Computed values

## titanite-type CaGe2O5 in C2/c, +1.2% biaxial strain in the (100) plane
DFT-HSE06 results
calculated band gap: 4.33 eV

## Zn3SSe2 in P3m1, no. 156
TM results
remark: doubtful: it includes the strain energy of another functional's geometry
formation energy: -0.65 eV per atom

## C4F6 in R-3m, no. 166, pressure: 4.5 GPa
TASK results
remark: doubtful
electron effective mass: 4.07 electron masses

## Ta2TiNb12 in I4/m, no. 87, uniaxially strained by -1.5% along [001]
HSEsol results
density of states within about 0.4 eV of the Fermi level: 1.190 states/eV per atom